[HSE06 hybrid DFT] monoclinic InSbI₄ (space group C2/m, #12): theoretical energy band gap = 1.25 eV
[r²SCAN+rVV10] monoclinic Ca₂YAgSe₄ (space group P2/m, #10): bulk modulus divided by modulus of rigidity = 1.96, speed of longitudinal sound waves = 4.53 km s⁻¹, v_t = 2.50 km s⁻¹, mean acoustic wave velocity = 2.78 km s⁻¹, T_Debye = 284 K, minimum phonon thermal conductivity = 0.62 W/mK